First-principles data

r2SCAN+rVV10//rev-vdW-DF2 run on removal of the CH2C(CH)CH2 ligand from adsorbed Ru(CH2C(CH)CH2) on Ru(10-11) to form Ru* + CH2C(CH)CH2* (remark: the same calculation in rev-vdW-DF2 missed its lab check; the saddle is mainly another motion than the bond's breaking) finished: activation barrier from the adsorbed reactant = 0.89 eV
RPBE//rev-vdW-DF2 run on the reaction CH3CH2CH2* → CH3CH2CH* + H* on Mo(110) finished: activation barrier from the adsorbed reactant = 0.66 eV